Calculated properties

monoclinic Ca$_2$CrTaO$_6$ (C2/m), neutral V$_{Cr}$ defect, 40-atom host supercell, chemical potentials taken from the elemental phases / DFT-r2SCAN (remark: not the ground state; doubtful) / formation energy: 8.87 eV